{"compound": "hexagonal BN", "system": "Be(B) center, spin magnetic moments of 1 and 0 μB in charge states 0 and -1, respectively", "method": "HSE06", "mass-weighted lattice relaxation ΔQ between the 0 and -1 charge states [amu^½ Å]": 0.35, "maximum atomic displacement between charge states 0 and -1 [Å]": 0.05}
{"compound": "wurtzite AlN", "system": "Ca(Al)–V(N), spin magnetic moments of 1 and 0 μB in charge states -1 and -2, respectively", "method": "HISS", "mass-weighted lattice relaxation ΔQ between the -1 and -2 charge states [amu^½ Å]": 1.34, "maximum atomic displacement between charge states -1 and -2 [Å]": 0.12}
{"compound": "monoclinic HfO₂", "space_group": "#14", "system": "Sn(Hf)–Hᵢ, spin magnetic moments of 1 and 0 μB in charge states 0 and -1, respectively, metastable in charge state -1", "method": "DD-r2SCAN", "remark": "one charge is never the lowest (negative U)", "mass-weighted lattice relaxation ΔQ between the 0 and -1 charge states [amu^½ Å]": 2.02, "maximum atomic displacement between charge states 0 and -1 [Å]": 0.18}
{"compound": "4H-SiC", "space_group": "P63mc", "system": "Si on C's site next to interstitial H, on the quasi-cubic site of C, net spin 1 μB at charge 0 and 0 μB at charge -1, in a metastable form at charge 0", "method": "r²SCAN", "remark": "one charge is never the lowest (negative U)", "mass-weighted lattice relaxation ΔQ between the 0 and -1 charge states [amu^½ Å]": 0.75, "maximum atomic displacement between charge states 0 and -1 [Å]": 0.08}